formula	space group	case	method	result
hexagonal Ti4AuC2Sb(11-20) surface	P-6m2	7.8 Å film	r2SCAN	⟨d_NN⟩ 2.249 Å; slab thickness d between the centres of the outermost atoms 7.667 Å; closest atom–atom distance 2.012 Å
triclinic Ni2SeTe2(001) surface	P-1	14.9 Å film	r2SCAN	⟨d_NN⟩ 2.415 Å; slab thickness d between the centres of the outermost atoms 13.52 Å; closest atom–atom distance 2.316 Å
triclinic Ta2AgF12	P-1	2D sheet, 1 layer	r²SCAN+D3(BJ)	⟨d_NN⟩ 1.919 Å; vertical height h between the lowest and highest atoms 7.763 Å; unit-cell parameter a 5.013 Å; b 5.465 Å
rhombohedral BaNiCu2(11-20) surface	R3m	10.4 Å film	r2SCAN	⟨d_NN⟩ 2.500 Å; slab thickness d between the centres of the outermost atoms 9.610 Å; closest atom–atom distance 2.355 Å
Mg6In2Ga	P-62m	(10-10) surface, 6.9 Å film	r2SCAN	⟨d_NN⟩ 2.903 Å; slab thickness d between the centres of the outermost atoms 5.007 Å; closest atom–atom distance 2.809 Å
rhombohedral NiSnSb(0001) surface	R-3m	14.1 Å film	r2SCAN	⟨d_NN⟩ 2.673 Å; slab thickness d between the centres of the outermost atoms 12.32 Å; closest atom–atom distance 2.570 Å
orthorhombic AuAg3(001) surface	Cmcm	4.7 Å film	r2SCAN	⟨d_NN⟩ 2.894 Å; slab thickness d between the centres of the outermost atoms 2.474 Å; closest atom–atom distance 2.891 Å
Cr2Ag2SbS6	C2/m	(010) surface, 10.7 Å film	HSE06	⟨d_NN⟩ 2.351 Å; slab thickness d between the centres of the outermost atoms 9.341 Å; closest atom–atom distance 2.245 Å
tetragonal MgCoB(100) surface	P4/nmm	10.5 Å film	r2SCAN	⟨d_NN⟩ 2.175 Å; slab thickness d between the centres of the outermost atoms 8.806 Å; closest atom–atom distance 1.924 Å
trigonal NbW4Mo(11-20) surface	P3m1	4.5 Å film	r2SCAN	⟨d_NN⟩ 2.603 Å; slab thickness d between the centres of the outermost atoms 2.425 Å; closest atom–atom distance 2.580 Å
tetragonal Ir3Ge(101) surface	I4/mcm	4.4 Å film	r2SCAN	⟨d_NN⟩ 2.494 Å; slab thickness d between the centres of the outermost atoms 2.888 Å; closest atom–atom distance 2.481 Å
Pd5Ag4	I4/mmm	(100) surface, 12.6 Å film	r2SCAN	⟨d_NN⟩ 2.768 Å; slab thickness d between the centres of the outermost atoms 11.39 Å; closest atom–atom distance 2.729 Å
BaSr	-	slab model of the (001) surface, about 10 Å thick, with La for the outermost Sr	PBEsol	⟨d_NN⟩ 3.983 Å; vertical height h between the lowest and highest atoms 7.331 Å; nearest-neighbour distance from a substitution site to the rest of the slab 3.897 Å
cubic PtGaGe(110) surface	F-43m	10.5 Å film	r2SCAN	⟨d_NN⟩ 2.548 Å; slab thickness d between the centres of the outermost atoms 8.639 Å; closest atom–atom distance 2.500 Å
tetragonal KNa2CrO4(100) surface	I-42m	11.5 Å film	r2SCAN	⟨d_NN⟩ 1.958 Å; slab thickness d between the centres of the outermost atoms 10.41 Å; closest atom–atom distance 1.659 Å
tetragonal Y5NiAu4(110) surface	P4/mmm	9.9 Å film	r2SCAN	⟨d_NN⟩ 2.879 Å; slab thickness d between the centres of the outermost atoms 7.820 Å; closest atom–atom distance 2.642 Å
TaRhGe	Pnma	(010) surface, 3.8 Å film	r2SCAN	⟨d_NN⟩ 2.522 Å; slab thickness d between the centres of the outermost atoms 2.855 Å; closest atom–atom distance 2.507 Å
orthorhombic LaCo2Zn5(010) surface	Immm	3.6 Å film	r2SCAN	⟨d_NN⟩ 2.476 Å; slab thickness d between the centres of the outermost atoms 2.534 Å; closest atom–atom distance 2.370 Å
Rb2AgVSe4	Fddd	(100) surface, 7.4 Å film	r2SCAN	⟨d_NN⟩ 2.637 Å; slab thickness d between the centres of the outermost atoms 7.167 Å; closest atom–atom distance 2.248 Å
TiCuGeSi	P4/nmm	(100) surface, 5.4 Å film	r2SCAN	⟨d_NN⟩ 2.480 Å; slab thickness d between the centres of the outermost atoms 3.651 Å; closest atom–atom distance 2.399 Å
Sn3TeSeS4	-	sheet	r2SCAN	⟨d_NN⟩ 2.621 Å; vertical height h between the lowest and highest atoms 3.440 Å; unit-cell parameter a 6.532 Å; b 11.31 Å; mean separation ⟨d⟩ between selenium and its 3 closest neighbors 2.716 Å; mean separation ⟨d⟩ between tellurium and its 3 closest neighbors 2.894 Å
CoPt4Cu5	P-1	(100) surface, 8.5 Å film	r2SCAN	⟨d_NN⟩ 2.529 Å; slab thickness d between the centres of the outermost atoms 7.495 Å; closest atom–atom distance 2.490 Å
tetragonal CaRhCoP2(100) surface	I-4m2	3.9 Å film	PBEsol	⟨d_NN⟩ 2.334 Å; slab thickness d between the centres of the outermost atoms 2.319 Å; closest atom–atom distance 2.171 Å
rhombohedral Au2AgZn4(0001) surface	R-3m	6.9 Å film	r2SCAN	⟨d_NN⟩ 2.581 Å; slab thickness d between the centres of the outermost atoms 5.142 Å; closest atom–atom distance 2.571 Å